Relaxed structures from a DFT study of S on As's site next to a vacancy of As in InGaAs2 (P-4m2); In and Ga in alternate (001) planes (the real alloy is mostly random)

They can include metastable forms, forms that only their symmetry keeps from distorting, and reference structures, such as a clean host or a free molecule. Many lattices were held, and may come from another functional. Learned potentials proposed many of the starting structures, and made any amorphous part.

A supercell with the defect (30 As, 16 Ga, 16 In and 1 S atoms), relaxed in r2SCAN:
63
Lattice="8.306 -8.306 0 8.306 8.306 0 0 0 11.8449" pbc="T T T"
In 0.015 -0.01 0.044
In 12.515 0.015 0.02
In 8.261 -0.056 0.074
As 8.409 -6.071 1.414
As 4.132 2.139 1.521
As 4.219 -2.068 1.588
S 8.31 -2.119 1.622
As 12.422 -2.056 1.614
As 8.303 2.064 1.606
As 12.494 2.109 1.581
As 8.3 6.199 1.618
Ga 6.323 -6.167 2.844
Ga 2.07 2.036 2.888
Ga 6.203 2.105 2.939
Ga 10.404 2.089 2.949
Ga 2.113 -2.098 2.951
Ga 10.33 -2.052 2.956
Ga 14.513 -2.09 2.971
Ga 6.29 -2.037 2.972
As 14.566 0.028 4.246
As 10.368 -4.173 4.268
As 6.266 -4.14 4.291
As 2.095 -0.018 4.308
As 6.208 0.03 4.342
As 10.367 0.013 4.322
As 10.384 4.142 4.33
As 6.194 4.144 4.352
In 8.332 -4.199 5.905
In 12.396 -4.196 5.941
In 4.175 -4.146 5.904
In 12.491 0.036 5.876
In 8.3 0.054 5.938
In 8.292 4.152 5.927
In 8.302 8.261 5.875
In 4.124 0.043 5.986
As 8.26 -6.299 7.448
As 4.18 -2.094 7.528
As 8.329 -2.099 7.508
As 12.473 -2.076 7.51
As 12.429 2.079 7.523
As 8.308 6.211 7.53
As 4.013 2.098 7.639
As 8.26 2.099 7.568
Ga 10.398 -1.8 8.783
Ga 6.231 -6.216 8.854
Ga 6.26 -2.13 8.904
Ga 6.153 2.083 8.92
Ga 10.357 2.1 8.91
Ga 10.399 6.141 8.891
Ga 6.237 6.216 8.916
Ga 10.165 -6.273 9.057
As 2.053 -0.141 10.242
As 14.56 0.005 10.241
As 6.531 -4.175 10.272
As 6.227 -0.043 10.259
As 10.371 0.042 10.339
As 10.436 4.12 10.301
As 6.055 4.158 10.306
In 9.243 -4.575 10.998
In 4.345 -4.134 11.817
In 12.072 -4.021 11.771
In 4.123 0.007 11.831
In 8.25 4.146 11.829

A supercell with the defect (30 As, 16 Ga, 16 In and 1 S atoms), relaxed in HSE06:
63
Lattice="8.306 -8.306 0 8.306 8.306 0 0 0 11.8449" pbc="T T T"
In 0.014 -0.013 0.042
In 12.518 0.015 0.024
In 8.257 -0.053 0.074
As 8.407 -6.082 1.416
As 4.133 2.14 1.517
As 4.218 -2.069 1.585
S 8.306 -2.096 1.634
As 12.421 -2.053 1.614
As 8.303 2.066 1.602
As 12.493 2.111 1.577
As 8.299 6.197 1.613
Ga 6.32 -6.17 2.847
Ga 2.073 2.036 2.887
Ga 6.202 2.104 2.939
Ga 10.402 2.089 2.95
Ga 2.11 -2.097 2.952
Ga 14.514 -2.089 2.97
Ga 6.288 -2.031 2.976
Ga 10.328 -2.046 2.96
As 10.365 -4.171 4.27
As 6.266 -4.138 4.295
As 2.094 -0.017 4.313
As 6.206 0.035 4.35
As 10.365 0.017 4.331
As 14.565 0.027 4.252
As 10.384 4.143 4.334
As 6.196 4.145 4.355
In 8.332 -4.207 5.903
In 12.395 -4.2 5.935
In 4.176 -4.146 5.903
In 12.492 0.037 5.874
In 8.297 0.053 5.94
In 8.293 4.15 5.927
In 8.301 8.254 5.876
In 4.121 0.04 5.987
As 8.258 -6.304 7.443
As 4.182 -2.094 7.525
As 8.328 -2.103 7.501
As 12.48 -2.078 7.495
As 12.429 2.079 7.518
As 8.308 6.208 7.529
As 4.011 2.097 7.632
As 8.26 2.098 7.566
Ga 10.404 -1.767 8.751
Ga 6.23 -6.214 8.853
Ga 6.261 -2.131 8.908
Ga 6.15 2.086 8.92
Ga 10.358 2.099 8.91
Ga 10.401 6.138 8.891
Ga 6.237 6.216 8.919
Ga 10.162 -6.277 9.053
As 2.053 -0.144 10.246
As 14.559 0.007 10.245
As 6.535 -4.176 10.276
As 6.225 -0.041 10.263
As 10.372 0.042 10.348
As 10.437 4.119 10.306
As 6.052 4.159 10.311
In 9.233 -4.6 11.01
In 4.346 -4.135 11.817
In 12.066 -4.018 11.774
In 4.121 0.006 11.832
In 8.249 4.144 11.826

A supercell with the defect (30 As, 16 Ga, 16 In and 1 S atoms), relaxed in PBEsol:
63
Lattice="8.306 -8.306 0 8.306 8.306 0 0 0 11.8449" pbc="T T T"
In 0.016 0.009 0.044
In 12.513 0.014 0.019
In 8.264 -0.068 0.077
As 8.402 -6.041 1.402
As 4.129 2.132 1.524
S 8.313 -2.16 1.586
As 4.22 -2.069 1.591
As 12.418 -2.059 1.611
As 8.304 2.062 1.603
As 12.491 2.108 1.581
As 8.3 6.21 1.613
Ga 6.319 -6.168 2.846
Ga 10.314 -2.067 2.941
Ga 2.059 2.036 2.882
Ga 6.21 2.105 2.943
Ga 2.11 -2.097 2.953
Ga 14.516 -2.088 2.971
Ga 6.303 -2.041 2.96
Ga 10.402 2.082 2.952
As 10.363 -4.18 4.268
As 6.266 -4.14 4.291
As 2.091 -0.016 4.31
As 6.21 0.025 4.339
As 10.363 0 4.316
As 14.564 0.027 4.252
As 10.382 4.141 4.33
As 6.195 4.146 4.353
In 8.328 -4.201 5.909
In 12.396 -4.188 5.94
In 4.175 -4.141 5.902
In 12.48 0.028 5.88
In 8.304 0.05 5.942
In 8.293 4.157 5.928
In 8.301 8.272 5.881
In 4.125 0.048 5.98
As 8.278 -6.291 7.468
As 4.177 -2.086 7.525
As 8.331 -2.102 7.51
As 12.459 -2.081 7.521
As 12.431 2.08 7.518
As 8.308 6.219 7.53
As 4.022 2.103 7.635
As 8.267 2.099 7.565
Ga 10.388 -1.86 8.846
Ga 6.232 -6.221 8.851
Ga 6.261 -2.136 8.896
Ga 6.162 2.071 8.915
Ga 10.362 2.092 8.91
Ga 6.233 6.216 8.909
Ga 10.398 6.152 8.891
Ga 10.199 -6.238 9.07
As 2.053 -0.12 10.241
As 14.561 0.004 10.242
As 6.525 -4.179 10.271
As 6.228 -0.049 10.259
As 10.371 0.04 10.345
As 10.439 4.123 10.294
As 6.07 4.151 10.296
In 9.247 -4.506 10.991
In 4.338 -4.133 11.82
In 12.113 -4.034 11.774
In 4.123 0.001 11.829
In 8.262 4.149 11.831

A supercell with the defect (30 As, 16 Ga, 16 In and 1 S atoms), relaxed in RPBE:
63
Lattice="8.306 -8.306 0 8.306 8.306 0 0 0 11.8449" pbc="T T T"
In 8.318 -8.262 0.048
In 12.504 0.025 0.017
In 8.274 -0.068 0.077
As 8.403 -5.984 1.379
As 4.122 2.144 1.499
S 8.313 -2.194 1.552
As 4.224 -2.063 1.589
As 12.411 -2.066 1.595
As 8.302 2.063 1.605
As 12.492 2.111 1.591
As 8.299 6.225 1.607
Ga 6.328 -6.154 2.843
Ga 10.36 -6.249 2.871
Ga 2.112 -2.096 2.944
Ga 10.309 -2.084 2.934
Ga 6.203 2.113 2.934
Ga 14.514 -2.088 2.964
Ga 6.312 -2.045 2.953
Ga 10.4 2.076 2.957
As 14.554 0.032 4.249
As 10.362 -4.179 4.282
As 6.277 -4.136 4.299
As 2.092 -0.006 4.288
As 6.222 0.024 4.332
As 10.367 -0.016 4.313
As 6.186 4.149 4.349
As 10.383 4.141 4.324
In 8.33 -4.185 5.94
In 4.178 -4.141 5.896
In 12.476 0.005 5.903
In 8.291 4.154 5.917
In 8.305 8.274 5.871
In 12.399 -4.169 5.955
In 8.317 0.024 5.955
In 4.126 0.055 5.966
As 8.294 -6.294 7.477
As 4.181 -2.082 7.515
As 12.437 2.08 7.516
As 8.313 6.218 7.519
As 8.373 -2.106 7.558
As 12.422 -2.09 7.571
As 4.028 2.104 7.633
As 8.271 2.093 7.555
Ga 6.238 -6.224 8.855
Ga 6.269 -2.141 8.879
Ga 6.17 2.049 8.907
Ga 10.365 2.079 8.902
Ga 10.403 6.144 8.88
Ga 6.232 6.218 8.888
Ga 10.225 -6.234 9.084
Ga 10.391 -2.044 9.056
As 2.047 -0.129 10.236
As 14.559 -0.001 10.242
As 6.516 -4.176 10.275
As 6.234 -0.061 10.257
As 10.37 0.036 10.336
As 6.101 4.144 10.268
As 10.445 4.115 10.289
In 9.234 -4.44 10.927
In 12.157 -4.024 11.719
In 4.336 -4.132 11.825
In 4.121 0.004 11.817
In 8.272 4.155 11.831
